Simulation summary

DFT-PBEsol run on HT-TiPtGe (001) surface, 7.5 Å film finished: γ_surf = 2.12 J/m²
LAK run on Sc2Te3 (0001) surface (R-3c, rhombohedral), 13.2 Å film (remark: doubtful: it includes the strain energy of another functional's geometry) finished: γ_surf = 0.06 J/m²
BEEF-vdW run on Ir4CoAl5 (101) surface (P4/mmm, tetragonal), 11.6 Å film (remark: doubtful: it includes the strain energy of another functional's geometry) finished: γ_surf = 2.86 J/m²
DFT-r2SCAN run on Ca2CrNbO6 (P21/c), (010) surface, 8.2 Å film (remark: not the ground state) finished: γ_surf = 1.54 J/m²
DFT-r2SCAN run on Li8Pb3 (C2/m), (110) surface, 8.1 Å film finished: γ_surf = 0.81 J/m²
MACE-MPA-0 (machine-learned potential) run on Nb4VC5 (110) surface (C2/m, monoclinic), 11.8 Å film finished: γ_surf = 2.52 J/m²
DFT-HSE06 run on LaCuRhGe2 (I-4m2), (100) surface, 8.4 Å film (remark: doubtful: it includes the strain energy of another functional's geometry) finished: γ_surf = 1.22 J/m²
DFT-HSE06 run on Rh3Ga2Al2 (R-3m), (0001) surface, 13.5 Å film (remark: doubtful: it includes the strain energy of another functional's geometry) finished: γ_surf = 1.26 J/m²